Calculated properties

DFT-r2SCAN predicts that the Cs2RbFe(CN)6 (010) surface in P2_1/c (terminated by N (out of CN2) over CN (out of CN2), C, Cs, N, C, RbFe, C, N, Cs, C, CN2, CN2 and C) has a surface energy per unit area of 0.21 J/m².